At the B3LYP-D4/C-PCM level, the second intermediate species formed when an aqueous OH⁻ ion breaks the silicon–germanium bond of the SiGe model compound Si(SiH₃)₂(OH)-GeH₃ (3 further explicit waters, etchant at 1 mol/L, associative path; at this point: with the bond broken and a new group on the center) shows an interatomic distance r(Si-Ge) for the bond to the departing group of 4.226 angstrom. According to DFT-r2SCAN, (Ba,Mo)-codoped HfO₂ in the non-polar Pbcn phase, with Ba on 3.12% and Mo on 3.12% of cation sites (zero stress, one Hf₃₀BaMoO₆₄ special quasirandom structure (SQS)) (remark: not checked against measurements) has an energy relative to the polar o-phase (Pca2_1) of -8.7 meV per formula unit. At the DFT-r2SCAN level, the In_{Au}-V_{Au} associate in gold (in the lowest-energy configuration along its migration path) (remark: a rival form or path lies close; the same calculation in PBEsol missed its lab check) shows a V_rel of -4.5 Å3. At the HSE06 on r²SCAN geometries level, an In atom (bonded to 5 O and 1 H; to 5 O without the defect; 1.96 Å from the defect) at an O vacancy with one H 3.5 Å away (charge -1; as H on metal; the missing O was bonded to 2 In and 1 Zn; the metals nearest to the vacant site are In at 1.6 Å, Zn at 1.7 Å, Zn at 1.8 Å, In at 3.6 Å and Zn at 4.0 Å) in a-InGaZnO (In:Ga:Zn = 2:1:2) (remark: such values missed their lab check, which had only other elements; a learned potential made the glass; metals trap two of the electrons, and in HSE06 such forms are almost never as stable as charge +1) shows a ¹¹⁵In nuclear quadrupole coupling constant (C_Q) of -125 MHz. At the ωB97M-V//r²SCAN+rVV10 level, the reaction Mg(dmpe)* + 2 Cl* → Mg vacancy + MgCl2(dmpe)(g) (dmpe = 1,2-bis(dimethylphosphino)ethane) at a top Mg atom (originally bonded to 5 Cl) on (101̄4) surface of MgCl₂ (lateral cell area of 1.56 nm²) (remark: not checked against measurements) shows a desorption energy (E_des) of the etch product of 3.54 eV. According to CCSD(T)//ωB97X-D3(BJ), the gas-phase dissociative electron attachment e⁻ + Si(nBu)Cl3 → Si(nBu)Cl2 + Cl⁻ (remark: not checked against measurements) has a thermochemical onset at 0 K of 1.29 eV. According to DFT-HSE06, the NH-decorated oxygen vacancy close to the a-SiO₂/a-InGaZnO₄ interface in model 2 (depth in a-InGaZnO₄ = 1.3 Å, relative to interface 2) (remark: one site in one model; a lower structure may be missing; the passivant doesn't stay bonded at the defect; includes a wider rearrangement of the stack; an unsure charge correction; not checked against measurements) has a passivation reaction energy (exothermic negative), chemical potentials from N₂ and H₂ molecules, Fermi level at midgap of amorphous InGaZnO₄ of -2.16 eV and a ΔE_rxn for passivation from NH₃ releasing H₂ (exothermic negative), at mid-gap EF of amorphous InGaZnO₄ of -1.05 eV. According to transition-state theory with Eckart tunneling on ωB97M-V//ωB97X-D3(BJ), the gas-phase abstraction Pt(MeCp)(CH3)3 + CF3 → Pt(MeCp)(CH2)(CH3)2 + CHF3 (remark: not checked against measurements) has a log10 of the fraction of collisions leading to reaction at 100 °C (high-pressure limit) of -7.4, a log10 of the fraction of collisions leading to reaction at 200 °C (high-pressure limit) of -7.1, a log10 of the fraction of collisions leading to reaction at 300 °C (high-pressure limit) of -6.8 and a log10 of the fraction of collisions leading to reaction at 400 °C (high-pressure limit) of -6.6. According to PBEsol ΔSCF on r²SCAN+rVV10 geometries, a C atom (bonded to 3 H and In; C-In 2.14 Å) of intact adsorbed InMe3 on amorphous HfO₂ with 6.7 F atoms/nm² (0.84 nm⁻² coverage) (remark: its lab check passed, but had no case like this; one small patch, and a learned potential made the glass; the surface is metastable, as it has a lower form) has a BE(C 1s) relative to E_vac of the surface prior to adsorption (single-line experimental calibration) of 288.95 eV. At the detailed balance with unit sticking on RPBE//rev-vdW-DF2 level, AlH2Cp adsorbed on Al/Ru-terminated RuAl(110) (remark: the same calculation in rev-vdW-DF2 missed its lab check on binding energies; an adsorbate's ring lies on the surface, and has nearly left its metal) shows a lg(k_des/s⁻¹) at T = 200 °C of -10.2, a lg(k_des/s⁻¹) at T = 300 °C of -5.2 and a lg(k_des/s⁻¹) at T = 400 °C of -1.6. According to optB88-vdW//rev-vdW-DF2, I loss from adsorbed ScI₃ to give ScI₂* and I* on the Al/Sc termination of Al₃Sc(111) after preadsorption of 8.6 CH₃/nm² (simulation cell of 1.16 nm² in the surface plane) (remark: the same calculation in rev-vdW-DF2 missed its lab check on clean surfaces' barriers; it binds differently on the clean surface) has a transition-state destabilisation relative to the clean surface, both energies referenced to the gas (positive = less stable) of 3.01 eV. According to r²SCAN+rVV10, perovskite-type BaTiO₃ co-doped on the Ti sublattice with 1 Sc and 1 Nb per 8 formula units (lowest in energy of the arrangements tried, relaxed to σij = 0, Cm space group) (remark: not checked against measurements) has a mean bond distance around Ba of 2.850 angstrom, a minimum bond length around Ba of 2.766 angstrom, a CN_eff(Ba) of 11.9, a maximum Ba displacement from the ideal position of 0.13 angstrom, a mean bond distance around Ti of 1.945 angstrom and a minimum bond length around Ti of 1.828 angstrom.